Simulation summary

The point defect Bi_Sn (site 2 of 2) in CdSn3Se4 [P4/mmm] (1 in 12) was studied in AM05 (remark: doubtful: it includes the strain energy of another functional's geometry), where its substitution energy E_sub equals 0.51 eV.

Within HSE06, the point defect As_N (site 3 of 7) in Sc4In3N7 [Imm2] (1 in 14) (remark: doubtful: it includes the strain energy of another functional's geometry) is found to have a substitution energy E_sub of 3.53 eV.

The (100) surface of LaScTiIr2 [I-4m2] (8.5 Å film) was studied in PBEsol, where its surface formation energy equals 1.46 J/m^2.

The point defect Te_As in MgSiPAs [I2_12_12_1] (1 in 10) was studied in TM (remark: doubtful: it includes the strain energy of another functional's geometry), where its substitution energy E_sub equals 1.10 eV.

In2Ga2Se3Te [Pm] was studied in PET-OMAD-S+D3(BJ) (machine-learned potential) (remark: without LO-TO splitting), where its highest optical phonon frequency at Γ equals 263 cm⁻¹.

Within HSE06, the (001) facet of monoclinic wolframite-type copper tungstate (5.0 Å film) (remark: not the ground state) is found to have an IP of 8.66 eV.

Within HSE12, the neutral point defect V_O in Ba2ScTiO6 [Fm-3m] (30-atom cell) is found to have a net spin magnetisation per cell of 1 μ_B and a maximum local spin moment of 0.162 μ_B.

The point defect Sn_Ga in Ca2Mg3Ga [R-3m] (1 in 4) was studied in r2SCAN, where its density of states within about 0.4 eV of the Fermi energy equals 0.562 states/eV per atom.